bare MgO(100), ordered monolayer of the carboxylic acid C13H26O2 (R-COOH → RCOO* + H*, R = dodecyl, H* on a surface anion), 3.79 molecules per nm², 1 per cell by rev-vdW-DF2 (remark: this kind of calculation missed its lab check) → monolayer thickness (from the uncoated surface's top atom to the molecules', not counting H) 12.9 Å
bare Rh(111), ordered monolayer of the phosphonic acid C11H23O3P (R-PO(OH)2 → RPO3H* + ½ H2, R = undec-10-enyl), 4.6 molecules per nm², 2 per cell by rev-vdW-DF2 (remark: this kind of calculation missed its lab check) → monolayer thickness (from the uncoated surface's top atom to the molecules', not counting H) 15.1 Å
bare Cu(100) substrate, ordered monolayer of the alcohol C18H38O (R-OH → RO* + ½ H2, R = octadecyl), coverage 5.26 molecules nm⁻², 2 per surface cell by rev-vdW-DF2 (remark: this kind of calculation missed its lab check) → monolayer thickness (from the uncoated surface's top atom to the molecules', not counting H) 21.6 Å
bare monoclinic ZrO2(-111), ordered monolayer of the phosphonic acid C6H2F5O3P (R-PO(OH)2 → RPO3H* + H*, R = pentafluorophenyl, H* on a surface anion), 3.38 molecules per nm², 3 per cell by rev-vdW-DF2 (remark: this kind of calculation missed its lab check; protons moved, so the layer isn't quite the equation's product) → monolayer thickness (from the uncoated surface's top atom to the molecules', not counting H) 6.8 Å
bare Ta(110) substrate, ordered monolayer of the sulfonic acid C8H18O3S (R-SO3H → RSO3* + ½ H2, R = octyl), coverage 3.72 molecules nm⁻², 2 per surface cell by rev-vdW-DF2 (remark: this kind of calculation missed its lab check) → monolayer thickness (from the uncoated surface's top atom to the molecules', not counting H) 10.2 Å
bare Pt(111), ordered monolayer of the carboxylic acid C9H18O2 (R-COOH → RCOO* + ½ H2, R = octyl), 5 molecules per nm², 1 per cell by rev-vdW-DF2 (remark: this kind of calculation missed its lab check) → monolayer thickness (from the uncoated surface's top atom to the molecules', not counting H) 11.5 Å